Simulation summary

| formula | symmetry | system | method | result |
|---|---|---|---|---|
| h-BN | P63/mmc | Cl on N's site | HSE | Cl–B nearest-neighbour bond length for charge -2 1.85 Å; Δr(Cl) from the lattice site, q = -2 1.97 Å |
| Al7BN8 | No. 8 | chlorine in an interstitial position, alloy with ordered site occupancies | r²SCAN | Cl–B nearest-neighbour bond length for charge -1 1.79 Å |
| zinc-blende BP | F-43m | Cl on P's site | HSE | Cl–B nearest-neighbour bond length for charge 0 1.97 Å; Δr(Cl) from the lattice site, q = 0 0.23 Å |